Simulation summary

Q: What does optPBE-vdW give for Pb substituting for In (6-fold site) in Ba2In2O5 (Ima2) (1 in 8) (remark: doubtful: it includes the strain energy of another functional's geometry)?
A: The substitution energy is 1.8 eV.

Task: estimate the LDA result for the (010) surface of Sc6Se2S3 (C2/m) (11.0 Å film).
Answer: work function 3.6 eV

Q: What does r2SCAN+rVV10 give for neutral V_Sr in SrPb3Te4 (Cmmm) (calculated in a cell of 32 atoms) (remark: doubtful: the moment doesn't fit the electron count, so bands are partly filled on this k-mesh)?
A: The net spin moment of the cell is 0.681 μB and the largest spin moment on one atom is 0.122 μB.

Task: estimate the GGA-PBEsol result for HfPdGe (Pnma).
Answer: volume 16 Å³ per atom

Q: What does GGA-PBEsol give for Ti_V in NbVAl6 (P4/mmm) (1-in-4 replacement)?
A: The density of states within about 0.4 eV of the Fermi level is 0.265 states/eV per atom.

Task: estimate the r2SCAN+SOC result for Sc5Se4 (I4/m).
Answer: density of states within about 0.4 eV of the Fermi level 0.807 states/eV per atom

Q: What does r²SCAN give for a (100)-oriented surface of Ba2Fe2OSe2F2 (I4/mmm) (4.1 Å thin film)?
A: The net moment is 0.9 μB per atom.

Task: estimate the PET-OMat-S (machine-learned potential) result for neutral S_C in MgSc4C2S (P-6m2) (32-atom host supercell, chemical potentials taken from the elemental phases).
Answer: defect formation energy -2.2 eV

Task: estimate the HSE result for the (10-10) surface of Mn3Rh2Pt (P-3m1) (11.1 Å film).
Answer: density of states within about 0.2 eV of the Fermi level 0.240 states/eV per atom, spin polarisation near the Fermi level -15.55 % and largest spin moment on one atom 4.466 μB

Task: estimate the HSE result for neutral V_In in PdAu2In (I-4m2) (calculated in a cell of 32 atoms).
Answer: density of states within about 0.4 eV of the Fermi level 0.276 states/eV per atom

Task: estimate the GGA-PBEsol result for the (110) surface of Y2ScZn (P4mm) (7.3 Å film).
Answer: work function 3.2 eV

Q: What does LDA give for neutral V_O (site 1 of 2) in NaCoNi2O6 (C2/m) (30-atom host supercell, chemical potentials taken from the elemental phases) (remark: doubtful: it includes the strain energy of another functional's geometry)?
A: The defect formation energy is 2.6 eV.

Q: What does HSE give for neutral V_Sr in Sr2ScNbO6 (C2/m) (30-atom host supercell, chemical potentials taken from the elemental phases) (remark: doubtful: it includes the strain energy of another functional's geometry)?
A: The defect formation energy is 10.1 eV.

Q: What does SG4 give for the (010) surface of Zr2IrZn (P21/m) (6.5 Å film)?
A: The density of states within about 0.2 eV of the Fermi level is 0.784 states/eV per atom.

Task: estimate the MACE-MPA-0 (machine-learned potential) result for Hg substituting for In in HfIn2 (P4/mmm) (1 in 16).
Answer: substitution energy 0.3 eV

Task: estimate the r²SCAN result for a neutral In vacancy (next to 3 Ag, 3 Au and 6 In) in Au5Ag4In3 (Cm) (36-atom cell, from the pure elements) (remark: doubtful: a label or description may not fit the structure that was computed).
Answer: defect formation energy 0.6 eV